DFT results

Task: estimate the DFT (PBEsol) result for an anatase-phase TiO2/ZrO2 superlattice with (001) interfaces ((5/1) cation-plane superlattice, fully relaxed to zero stress, SG C2, a ≤ b in the undistorted anatase setting) (remark: not checked against measurements; functionals disagree on whether it's polar).
Answer: average polar displacement of Ti along a 0.011 angstrom, mean Ti polar displacement along the b axis 0.011 angstrom and average Ti polar off-centering along c 0.000 angstrom

Q: What does B3LYP-D4/C-PCM give for intermediate no. 3 in the hydrolytic cleavage, with NH3 assistance, of the Si-N bond of Si(NHSiH3)F2-NHSiH3, a silicon-nitride cluster model, in water (3 further explicit waters, etchant at 1 mol/L, associative path; at this point: adduct)?
A: The length of the Si–N bond to the leaving group is 2.109 angstrom, the Si–O distance to the incoming group is 1.607 angstrom and the new bond–leaving group bond angle is 89 deg.

Task: estimate the r2SCAN meta-GGA result for an O atom (bonded to 1 In, 1 Ga and 2 Zn; 2.94 Å from the defect) at interstitial H (charge +1; as a hydroxyl; nearest metals In at 2.5 Å, Ga at 2.5 Å, In at 2.6 Å, In at 2.7 Å and Zn at 2.8 Å) in amorphous indium gallium zinc oxide with an atomic ratio of In:Ga:Zn = 3:1:2 (remark: such values missed their lab check; a learned potential made the glass).
Answer: C_Q (e²qQ/h) of ¹⁷O -2.98 MHz and EFG tensor asymmetry 0.83

Task: estimate the finite-field PBEsol result for those unreacted O-H bonds that were held in place (5 per cell) around the step O-H* + SiMe3(OEt) → O-SiMe3* + EtOH on amorphous SiO2 with 4.1 OH/nm² (cell area 1.5 nm²) (remark: not checked against measurements; one small patch, and a learned potential made the glass; the product may have lower forms; each bond is taken as a local mode).
Answer: total integrated IR intensity of their stretching bands after the step (out-of-plane polarization) 98 km/mol

Task: estimate the RPBE on rescaled r²SCAN geometries result for an unsupported nanowire of diameter 1.22 nm with its axis along [0001], made of Al3Cu2 (#164) (40 atoms/cell, cell formula Al24Cu16, 300 K, I ∥ wire axis) (remark: not checked against measurements).
Answer: ballistic conductance G with a rigid -0.2 eV shift of the Fermi level 6.26 G₀, ballistic conductance G with a rigid -0.1 eV shift of the Fermi level 7.02 G₀, ballistic conductance G with a rigid +0.1 eV shift of the Fermi level 5.66 G₀ and ballistic conductance G with a rigid +0.2 eV shift of the Fermi level 6.23 G₀

Task: estimate the PBEsol ΔSCF on r²SCAN+rVV10 geometries result for a surface Ti atom (bonded to 8 Si, and to Cl of the adsorbate; 0.1 Å above the adsorbate-free surface's top heavy atom) beside reacted SiH3Cl (split into SiH3 (on Si and Ti) and Cl (on Ti)) on clean C54-TiSi2(001) slab (surface coverage 0.64 nm⁻²) (remark: its lab check passed, but had no case like this; the thin slab distorts; the surface is metastable, as it has a lower form; its calibration, in a metal, may not carry over; other products may be lower).
Answer: Ti 2p3/2 core-level binding energy relative to EF (calibrated against one experimental peak) 454.14 eV

Task: estimate the r2SCAN meta-GGA result for an O atom (bonded to 4 In; 3.19 Å from the defect) at an O vacancy holding one H (charge +1; as H on metal; the missing O was bonded to 3 In; nearest metals In at 2.2 Å, In at 2.5 Å, In at 2.6 Å, In at 2.8 Å and Ga at 3.0 Å) in amorphous indium gallium oxide with an atomic In:Ga ratio of 3:1 (remark: such values missed their lab check; a learned potential made the glass).
Answer: C_Q (e²qQ/h) of ¹⁷O 2.89 MHz and EFG tensor asymmetry 0.38

Task: estimate the r²SCAN-D4/SMD//B3LYP-D4 result for Si–N scission in SiCN by F⁻(aq) with NH4⁺(aq) (cluster model: Si(CH2SiH3)(OH)2-NHSiH3) (1 M pre-complexed etchant, +3 explicit H2O, associative route) (remark: this method missed its lab check; ωB97M-V's Si-N barriers are far below those from measured etch rates).
Answer: overall free-energy barrier ΔG‡ (25 °C, largest climb from the reactants or any earlier minimum) 48.1 kJ mol⁻¹ and lg(k/s⁻¹) per bond from Eyring theory at 25 °C and c(preassociated etchant) = 1 mol/L 4.4

Task: estimate the LC-ωPBE-D3(BJ)/SMD//B3LYP-D4 result for Si-O bond breaking by H3PO4(aq) in SiO2 modeled as a SiF3-OSiH3 cluster (1 extra explicit H2O, 1 M etchant, associative mechanism) (remark: this method missed its lab check).
Answer: free energy of the adduct INT4 relative to the isolated reactants at 25 °C 39.8 kJ mol⁻¹, G_rel of the 5th TS (Si-O bond scission, T = 25 °C, referenced to separated reactants) 55.3 kJ mol⁻¹ and G(product complex) − G(separated reactants) at 25 °C 39.5 kJ mol⁻¹

Q: What does r²SCAN+rVV10 give for a 6-atom palladium cluster supported on monolayer PtSe2 in the 1T phase (energetically best mounded or standing shape)?
A: The shortest Pd-Pd bond length in the cluster is 2.57 angstrom, the shortest interatomic distance to Se in the surface is 2.42 angstrom, the Q_Bader of the cluster is 0.18 e, the sum of the Hirshfeld spin moments of the cluster atoms is 0.0 μB and the cluster–support adhesion energy, E_adh (gas-phase cluster fixed in the adsorbed geometry as reference, positive for binding) is 6.84 eV.

Task: estimate the r²SCAN on HSE06 geometries result for Ca on Al's site next to F on O's site in alpha-Al2O3 (R-3c) (charge +2, spin 1, about C1 symmetry, nucleus: O with 3 Al at 1.86 to 1.96 Å, 1 O at 2.13 Å and 1 Ca at 2.14 Å, 2.13 Å from the atom with the most spin, mean of 2 alike).
Answer: ¹⁷O quadrupole coupling constant -6.03 MHz and local spin population from Voronoi analysis 0.406 electrons

Task: estimate the PBE0-D3(BJ) on r²SCAN+rVV10 geometries result for the reaction As-Se + H2 → As-H + H-Se of one molecule with one As-Se bond in amorphous As2Se3 (lowest found in a search over such bonds) (remark: barely checked against measurements; a learned potential made the glass; probably about 0.2 eV too low, to judge by coupled cluster on molecules).
Answer: TS energy (relative to the isolated molecule and bare glass) 1.16 eV